Computed values

Calculations on an In atom (bonded to 5 O at 2.06 to 2.30 Å) in amorphous In-Zn-O with In:Zn = 1:3 (quenched structure 5, no defects) with r²SCAN (remark: such values missed their lab check, which had only other elements; a learned potential made the glass) yield a quadrupole coupling C_Q of ¹¹⁵In of -257 MHz and a field-gradient asymmetry η of 0.72. With HSE06 on r2SCAN geometries, we obtain for an In atom (bonded to 6 O at 2.10 to 2.24 Å) in amorphous In-Ga oxide (In:Ga = 2:1) (defect-free, quenched sample 3) (remark: such values missed their lab check, which had only other elements; a learned potential made the glass) a quadrupole coupling C_Q of ¹¹⁵In of 125 MHz.